Within r²SCAN, an O atom (bonded to 3 Ga; 2.82 Å from the defect) at interstitial H (charge -1; as a hydroxyl; nearest metals Zn at 2.4 Å, Zn at 2.5 Å, Ga at 2.6 Å, Zn at 2.7 Å and Ga at 2.9 Å) in amorphous Ga-Zn oxide (Ga:Zn = 1:1) (remark: not checked against measurements; a learned potential made the glass; metals trap two of the electrons; without the cell's charged background, about 0.2 eV higher per unit of positive charge; with the core hole its sign may differ) is found to have an initial-state ΔBE(O 1s) vs. the O mean in the defect-free film of 0.15 eV and an initial-state O 1s core-level binding energy shift relative to the same atom in the defect-free structure of -0.60 eV.
Within LAK on r2SCAN geometries, an O atom (bonded to 3 In at 2.09 to 2.15 Å) in amorphous In2O3 (defect-free, melt-quenched sample 7) (remark: such values missed their lab check; a learned potential made the glass) is found to have an electric quadrupole coupling constant C_Q of the O-17 nucleus of 3.21 MHz.